Simulation summary

According to MACE-MPA-0 (machine-learned potential), Cu5Ni3 in Cm, monoclinic (+0.75% biaxial strain in the (001) plane) has an energy relative to the unstrained cell of 0.774 meV/atom and a mean in-plane stress, positive in tension of 1.403 GPa. According to EAM (force field), AlCuCo in Pm, monoclinic has a lowest optical phonon at the zone centre (negative if imaginary) of -68.56 cm⁻¹.